Computed values

We ran PBE0-D3(BJ)//ωB97X-D3(BJ) on the gas-phase dissociative electron attachment e⁻ + GaCl2(Me-amd) → GaCl2 + Me-amd⁻ (Me-amd: N,N'-dimethylacetamidinato) (remark: not checked against measurements) and found that its thermodynamic energy threshold E_thr at 0 K is 2.43 eV.
When the band of the twist of SiH2 bonded to two Si (mixed with the rock of SiH3 bonded to Si; one mode per cell) at the reacting site after the step Si2H6(g) → Si2H5* + H* (at an adatom and the nearest rest atom (bare Si and bare Si)) on clean Si(111)-2×2 with adatoms (1.5 nm² cell) is calculated with r²SCAN+rVV10 (remark: not checked against measurements; this method's intensities are noisy on Si and Ge, and weak ones by twofold or more; the product may have lower forms), the out-of-plane IR intensity per cell is 4.4 km/mol.
When the gas-phase reaction CH2CHI → CH2CH + I is calculated with optB88-vdW//PBE0-D3(BJ), the Δ_rH(298 K) is 265.3 kJ mol⁻¹.
We ran PBE0-D3(BJ) on gaseous SnMe2(NMe2)2 and found that its μ is 0.59 D, its HOMO energy, E_HOMO is -5.46 eV, its calculated ε_LUMO − ε_HOMO is 5.11 eV, its zero-point vibrational energy (ZPVE) is 616.3 kJ mol⁻¹, its S⦵(298 K) is 521 J/(mol K) and its harmonic vibrational frequency of the most intense IR band is 2943 1/cm.
When the gas-phase reaction BMeF2 → BF2 + Me is calculated with ωB97M(2)//PBE0-D3(BJ) (remark: not checked against measurements), the bond dissociation enthalpy (BDE) at 298 K is 462.7 kJ mol⁻¹.
When the etch step (*Si)2(*SiH)Ge(OH) + H2O(g) → (*Si)(*SiH)Ge(OH)2 + *SiH (H2O breaking the Ge-Si back bond) on Si0.5Ge0.5(100)-(2×1), with one H on each dimer atom (at the Ge that starts bonded to O at 1.81, Si at 2.40, Si at 2.42 and Si at 2.46 Å, whose 2.42 Å bond breaks, 1.22 nm² cell) is calculated with r²SCAN+rVV10 (remark: one random arrangement of the alloy), the product Ge-O bond length (new bond) is 1.80 Å and the product Si-H bond length (new bond) is 1.48 Å.
When an O atom (neighbours Ga at 1.80 Å (which has 4 O), Ga at 1.82 Å (4 O), Ga at 2.34 Å (4 O); 3.01 Å from the defect) at an O vacancy (charge 0; the missing O was bonded to 3 Ga; nearest metals Ga at 1.1 Å, Ga at 1.7 Å, Ga at 2.6 Å, Ga at 3.1 Å and Ga at 3.5 Å) in a-Ga₂O₃ (1 eV broadening, energy scale calibrated to ZnO's measured peak) is calculated with r²SCAN with half a core hole (remark: such values missed their lab check; a learned potential made the glass), the E_onset (O K-edge, σ = 0.25 Mb) is 532.01 eV, the centre of gravity of the oxygen K-edge X-ray absorption spectrum over 528–548 eV is 538.92 eV, the position of the 1st of 3 absorption peaks at the O K edge is 535.6 eV, the hν at the 2nd of 3 O K-edge absorption maxima is 539.2 eV and the O K-edge absorption peak energy (3rd of 3 peaks) is 544.9 eV.
When rock salt GaN with Ca on 4.17% of the cation sites and Zr on 4.17% of the cation sites (stress-free, one quasi-random Ga44Ca2Zr2N48 cell) is calculated with r²SCAN+rVV10 (remark: not checked against measurements), the lattice parameter a is 4.262 Å.
When the reaction 2 N (adatoms) → N2(g) (desorption of a group V dimer) at two adatoms in neighbouring hollows (bare N and bare N) on clean InN(0001) with N adatoms (not counting the cost of moving one adatom there from the 2×2 pattern, 1.30 nm² cell) is calculated with rev-vdW-DF2//r²SCAN+rVV10 (remark: not checked against measurements; a spin crossing wasn't calculated), the forward reaction barrier, E_a,fwd is 1.66 eV and the reverse barrier height with respect to the products in their adsorbed state is 4.68 eV.
When the transition state of the gas-phase reaction HCl + Si(CH3)(OSiH3)3 → CH4 + SiCl(OSiH3)3 (singlet path; second reactant: a molecular model of a methyl; surface modeled: a low-k organosilicate) is calculated with ωB97X-D3(BJ), the r_H–Cl (breaking bond) is 1.90 Å, the MBO(H–Cl) for the breaking bond is 0.25, the r_Si–C (breaking bond) is 2.18 Å, the MBO(Si–C) for the breaking bond is 0.52, the bond-forming H···C distance is 1.19 Å and the BO_Mayer(H–C) of the forming bond is 0.61.
When Ti at the Σ5 (001) twist grain boundary in fcc Cu (one solute atom per 0.64 nm²) is calculated with PBEsol (remark: only its sign in r2SCAN was checked against measurements), the Rice-Wang embrittlement energy per solute atom, signed negative for embrittlers and positive for cohesion enhancers, solute at its lowest-energy site on either fracture surface is 0.18 eV.
We ran r2SCAN on an O atom (bonded to 3 In; 3.96 Å from the defect) at interstitial H (charge +1; as a hydroxyl; nearest metals In at 2.6 Å, In at 2.7 Å, Ga at 2.9 Å, In at 3.0 Å and Ga at 3.1 Å) in amorphous phase of In-Ga-Zn-O with 3:1:2 cation stoichiometry (remark: such values missed their lab check; a learned potential made the glass) and found that its ¹⁷O quadrupolar coupling constant C_Q is 5.23 MHz and its EFG tensor asymmetry is 0.36.
When dichlorodimethylsilane adsorbed on clean (0001) facet of Ru (1.01 nm² cell, gas at 10 Pa) is calculated with transition-state theory on optB88-vdW//r²SCAN+rVV10 (remark: not checked against measurements), the log10 of the equilibrium fractional coverage by the intact molecule at 250 °C, ignoring reactions is -5.9.
When the aqueous cleavage of the Ga-O bond of Ga(OH)2(H2O)-OSn(OH)3 (a cluster model of an oxide of In, Ga, Zn or Sn, such as IGZO or ITO) by H2O2 (keeping its O-O bond) (3 further explicit waters, etchant at 1 mol/L, a path on which the metal first binds the new group) is calculated with LC-ωPBE-D3(BJ)/SMD//B3LYP-D4 (remark: this method missed its lab check; the metal has fewer neighbors than in many solids, so may react far more easily than its film; the metal may hold too few waters; ωB97M-V's barriers on metals are below measured ones; forms with a further bridge, which can be much lower, were left out), the ΔG‡ at 25 °C (maximum rise in G from the reactants or any prior minimum) is 60.2 kJ mol⁻¹ and the log10(k_Eyring/s⁻¹) per bond at 25 °C with 1 mol/L etchant is 2.2.
When the gas-phase ion-pair formation e⁻ + AlMe(dmae) → Al(dmae)⁺ + CH3⁻ + e⁻ (dmae: 2-dimethylaminoethoxo) is calculated with r²SCAN-D4//ωB97X-D3(BJ) (remark: not checked against measurements), the thermodynamic energy threshold E_thr at 0 K is 8.58 eV.
When the Frank partial of interstitial type in gallium arsenide (No. 216) (Burgers vector 1/3⟨111⟩, line along ⟨110⟩, fault plane (111), core structure: 5/7 ring, with every atom fourfold, dipole array with cores 20 Å apart) is calculated with r2SCAN (remark: not checked against measurements; the cell has little or no gap, so it may not be converged), the lower end of the bond-angle range at the As core is 83 deg and the widest bond angle at the arsenic core is 136 deg.
We ran r²SCAN+rVV10//rev-vdW-DF2 on the reaction hfac* → CF2C(O)CHC(CF3)O* + F* on Al-terminated θ-CuAl2(001) (hfac: hexafluoroacetylacetonate) (remark: the same calculation in rev-vdW-DF2 missed its lab check; the surface itself rearranges) and found that its activation energy from the adsorbed reactant is 0.28 eV.
We ran r²SCAN+rVV10 on the reaction O-H* + AlMe2Cl → O-AlMeCl* + CH4 (first ligand exchange) on hydroxylated monoclinic ZrO₂(001) surface with a bridging OH density of 7.5 nm⁻² (1.07 nm² cell) and found that its zero-point energy correction to the activation energy from the adsorbed state is -0.09 eV, its ZPE(TS) − ZPE(separated reactants) is -0.02 eV, its ΔZPE_ads before reaction is 0.06 eV and its ΔE_ZPE of the overall reaction, from separated reactants to separated products is 0.03 eV.
When the reaction N-H* + SiCl4 → N-SiCl3* + HCl (first ligand exchange) on α-cristobalite SiO₂(101) surface with 4.9 NH₂/nm² (1.63 nm² cell) is calculated with transition-state theory on r²SCAN+rVV10 (remark: this method missed its lab check on barriers; the surface is metastable, as it has a lower form), the log10 k for the surface reaction of the adsorbed reactant (k in s⁻¹, 300 °C) is 10.8 and the log10 k for the surface reaction of the adsorbed reactant (k in s⁻¹, 400 °C) is 11.1.
We ran HSE06 ΔSCF on r²SCAN+rVV10 geometries on an O atom (in CH3O; bonded to C, and to Ga of the surface; accepting an H bond from O) of reacted MeOH (split into CH3O (on Ga) and H (on O)) on a-InGaZnO₄ (6.9 OH/nm²) (coverage 0.86 per nm²) (remark: not checked against measurements; one small patch, and a learned potential made the glass; the surface is metastable, as it has a lower form; other products may be lower) and found that its O 1s XPS chemical shift referenced to gaseous methanol (O bonded to H and C) is -3.10 eV.
When SiCl₂OH(ads) on Mo₃Si(110) with Si termination is calculated with r²SCAN+rVV10//rev-vdW-DF2 (remark: the same calculation in rev-vdW-DF2 missed its lab check), the formation energy with H₂O(g), SiH₄(g), HCl(g) and H₂(g) as reference species is -3.79 eV.
We ran optB88-vdW//rev-vdW-DF2 on Mo(111) with adsorbed N₂ (remark: the same calculation in rev-vdW-DF2 missed its lab check on binding energies) and found that its ΔG_ads (harmonic approximation, 200 °C, 10 Pa) is -0.10 eV, its ΔG_ads (harmonic approximation, 300 °C, 10 Pa) is 0.15 eV and its ΔG_ads (harmonic approximation, 400 °C, 10 Pa) is 0.39 eV.
When an O atom (bonded to 1 In, 1 Ga and 1 Zn; 2.64 Å from the defect) at an O vacancy holding two H (charge 0; as two H on metals; the missing O was bonded to 1 In, 1 Ga and 1 Zn; nearest metals Ga at 2.2 Å, Zn at 2.2 Å, In at 2.3 Å, Zn at 3.3 Å and Zn at 3.5 Å) in amorphous phase of In-Ga-Zn-O with 1:3:6 cation stoichiometry is calculated with HSE06 on r²SCAN geometries (remark: such values missed their lab check; a learned potential made the glass), the ¹⁷O quadrupolar coupling constant C_Q is 4.74 MHz.
We ran optB88-vdW//rev-vdW-DF2 on Sc₇P₃ (scandium phosphide) (No. 186) (remark: not checked against measurements) and found that its enthalpy of formation (from solid Sc and black phosphorus) is -1.0 eV per atom.
When interstitial F segregated to the B20 CoSi(001)/TiN(111) interface with Ti termination of the TiN (one solute atom per 1.15 nm², matched at 6:15 surface cells, rotated by 0°, TiN strained by 1.5% and -2.4%) is calculated with PBEsol (remark: the same calculation in r2SCAN missed its lab check; an idealized interface, with no sites tried inside the TiN; the interface was relaxed in a higher electronic state; the conductor would break within itself first), the free-surface minus interface segregation energy per solute atom (Rice-Wang, negative = embrittling), with the solute on the TiN fracture surface is -3.20 eV.
We ran r²SCAN-D4//ωB97X-D3(BJ) on the gas-phase dissociation YCp → Y + Cp (remark: not checked against measurements; a ground state's spin is unsure; an atom's spin-orbit lowering may be too small) and found that its bond cleavage energy at 0 K is 3.69 eV.
When V_O in a-In-Ga-O (In:Ga = 1:5) (180-atom sample no. 1) is calculated with HSE06 (relaxed in HSE06) + transition-state theory with r²SCAN prefactors (remark: a learned potential made the glass; not checked against measurements), the common logarithm of the defect's effective diffusion coefficient in cm² s⁻¹, 100 °C, E_F = E_C, trapping at charge 0 included is -23.3, the common logarithm of the defect's effective diffusion coefficient in cm² s⁻¹, 200 °C, E_F = E_C, trapping at charge 0 included is -18.8, the common logarithm of the defect's effective diffusion coefficient in cm² s⁻¹, 300 °C, E_F = E_C, trapping at charge 0 included is -15.8 and the common logarithm of the defect's effective diffusion coefficient in cm² s⁻¹, 400 °C, E_F = E_C, trapping at charge 0 included is -13.7.
When the NiAl(110)/w-GaN(0001)/NiAl(110) heterostructure under short-circuit boundary conditions (8 cation planes thick, CsCl-type NiAl strained to fit the film, abrupt single-domain model) is calculated with RPBE on r²SCAN+rVV10 geometries (remark: the same calculation in HSE06 missed its lab check; a band edge is near the Fermi level in r2SCAN+rVV10, so carriers may spill into the film; in GaN, electron barriers came out too high and hole barriers too low), the Φ_n (P pointing away from the interface) is 0.16 eV, the n-type SBH (polarization into the interface) is 0.94 eV, the depth of the valence-band maximum below the electrode Fermi level (P away from the interface) is 1.85 eV and the hole injection barrier at the electrode to which the polarization points is 1.07 eV.
When a two-atom system of uncharged La and Lu in free space (lowest electronic state found, positive if the Lu end is positive) is calculated with scalar-relativistic r²SCAN, the net electric dipole at a pair distance of 1.5 Å is -1.44 D, the net electric dipole at a pair distance of 1.6 Å is -1.35 D, the net electric dipole at a pair distance of 1.8 Å is -1.36 D, the net electric dipole at a pair distance of 2 Å is -1.06 D, the net electric dipole at a pair distance of 2.2 Å is -2.27 D and the net electric dipole at a pair distance of 2.4 Å is -3.76 D.
We ran transition-state theory on rev-vdW-DF2//r²SCAN+rVV10 on Mo(CO)6 adsorbed on a full inhibitor layer of ethanol (bound by EtOH + OH* → C2H5O* + H2O; 5.4 per nm²) on a-Al₂O₃ (7.2 OH/nm²) (1.11 nm² cell, gas at 10 Pa) (remark: not checked against measurements; one patch of a glass that a learned potential made; the slab has a lower form; with estimated vibrations) and found that its log10 of the equilibrium fractional coverage by the intact molecule at 250 °C, ignoring reactions is -8.8.
When the aqueous equilibrium [Mg(H2O)6]²⁺ + H2PO4⁻ ⇌ [Mg(H2PO4)(H2O)5]⁺ + H2O (ligand, in any protonation state: phosphate) is calculated with r²SCAN-D4/SMD//B3LYP-D4 with no outer waters (remark: the same calculation in ωB97M-V/SMD missed its lab check; the method's mean absolute error on like measurements is 8.8 log units), the common logarithm of the equilibrium binding constant at 25 °C is 4.4.
When gaseous RuHF (name: fluorohydridoruthenium) is calculated with CCSD(T)//ωB97X-D3(BJ) (remark: not checked against measurements), the anion VDE is 1.99 eV.